Calculated properties

- CaO5PbZr in P-1: AM05 average electron effective mass 0.45 mₑ